AlGaY [P-6m2] by PBEsol (remark: doubtful: it relaxed to a cell whose proportions differ from the given one's by over 8%) → formation energy from the elements -0.6 eV atom⁻¹
Cu5Ru [Cmmm] by MACE-MPA-0 (machine-learned potential) → formation energy from the elements 0.2 eV atom⁻¹
Cu5In [P-62m] by HSE06 → formation energy from the elements 0.0 eV atom⁻¹
Cu4HfLi [F-43m] by HSE06 → formation energy from the elements 0.0 eV atom⁻¹